{"compound": "amorphous InGaZnO4 (cooled at 3 K/ps)", "system": "Ga atom (bonded to 4 O; 1.85 Å from the defect) at an O vacancy (charge +2; the missing O was bonded to 2 Ga and 1 Zn; nearest metals Ga at 1.9 Å, Zn at 1.9 Å, Ga at 2.0 Å, Zn at 3.2 Å and Zn at 3.3 Å)", "method": "r2SCAN meta-GGA", "remark": "such values missed their lab check; a learned potential made the glass; the sign means little, as η is near 1", "C_Q (e²qQ/h) of ⁷¹Ga [MHz]": 14.9, "EFG tensor asymmetry": 0.92}